Formula, Symmetry, Case, observed, Method, Remark, Result
CoIn4, #221, -, -, PET-OMat-S (machine-learned potential), -, B0 52 GPa
CaNi2In2, #12, "(110)-oriented surface, 11.1 Å slab", -, rev-vdW-DF2, -, N(E) within ~0.2 eV of EF 0.680 states/eV per atom
PtAuBi2, #166, "(11-20)-oriented surface, 6.0 Å slab", -, r²SCAN, -, N(E) within ~0.2 eV of EF 0.560 states/eV per atom
ZrTi2VN4, R-3m, -, -, MACE-MPA-0 (machine-learned potential), -, V/N 10.0 A^3/atom
YFBr2, #71, "sheet, 1-layer-thick film", -, rVV10, -, E_vac − E_CBM 3.86 eV
Pt4S3Te5, #156, -, -, rVV10, -, N(E) within ~0.4 eV of EF 0.376 states/eV per atom
Sr3SiS, #74, -, -, vdW-DF, -, theoretical band gap 0.37 eV
Zr2TiPdTe8, Pm, "sheet, 1 layer", -, r²SCAN, -, N(E) within ~0.2 eV of EF 0.279 states/eV per atom
FePd3, #12, -, "FePd3 (Cu3Au type, Pm-3m): ordered moment 2.7 μB (for Fe)", GGA-PBEsol, doubtful: it relaxed to a cell whose proportions differ from the given one's by over 8%, N(E) within ~0.4 eV of EF 0.897 states/eV per atom; spin polarisation near the Fermi level -36.37 %; largest single-site spin moment (m_max) 3.294 Bohr magnetons
Li2HgSiSe4, #31, -, -, M06-SX, -, theoretical band gap 2.68 eV
Na2Li2CaBi2, #166, "phosphorus incorporated on the bismuth sublattice, 1 of 8 replaced", -, GGA-PBEsol, -, theoretical largest eigenvalue gap in the neighborhood of the Fermi level 0.391 eV; theoretical electronic gap between occupied and empty levels 0.391 eV
BaCuSn3, #107, -, -, vdW-DF2, -, N(E) within ~0.2 eV of EF 0.277 states/eV per atom
MoOBr3Cl, P1, -, -, r2SCAN+rVV10, doubtful, reciprocal of the direction-averaged inverse hole effective mass 2.144 mₑ
Rb2PdF6, Fm-3m, "(111) surface, 19.8 Å film", -, HSE, -, average distance from each atom to its closest neighbor 2.158 Å; film thickness (nucleus to nucleus) 17.24 Å; shortest interatomic distance 1.900 Å
NaIn2BiI6, #146, -, -, HSE, -, theoretical largest eigenvalue gap in the neighborhood of the Fermi level 2.569 eV; theoretical electronic gap between occupied and empty levels 2.569 eV
CuNi5Ag6Al4, #42, -, -, GGA-PBEsol, -, formation energy per atom -0.12 eV per atom
NaO2Br, #14, "(010)-oriented surface, 11.3 Å slab", -, HISS, -, E_vac − E_CBM 1.54 eV
Sr2NiH5, #107, "(100)-oriented surface, 5.2 Å slab", -, SOGGA, -, N(E) within ~0.2 eV of EF 0.328 states/eV per atom
Zn3Cd5Hg2Se2Te8, Pm, -, -, Stillinger-Weber (force field), -, G_VRH 20.46 GPa; Young's modulus (Voigt–Reuss–Hill average) 53.79 GPa; largest normal-mode wavenumber at the simulation cell's Brillouin-zone center 278.2 cm-1; mixing enthalpy with respect to R3m Cd4HgSeTe4 and R3m Zn4HgSeTe4 11.62 meV atom⁻¹; Poisson's ratio from the Hill-averaged bulk and shear moduli 0.314; longitudinal sound velocity vl (polycrystalline) 3.464 km s⁻¹
Zr3RuZn2, #164, "(10-10)-oriented surface, 8.0 Å slab", -, GGA-PBEsol, -, surface energy σ 1.82 J m-2
MgRuIrSn, #216, -, -, r²SCAN, -, V/N 15.6 A^3/atom
Na2TaVSe4, #187, "(11-20)-oriented surface, 6.9 Å slab", -, HSE, -, workfunction 3.63 eV
Sr2PtNSb, P4/mmm, "neutral N vacancy, 30-atom cell, from the pure elements", -, r²SCAN, -, defect formation energy 2.23 eV
SrCaNF, #160, -, -, optB86b-vdW, -, electron effective mass m* 0.38 mₑ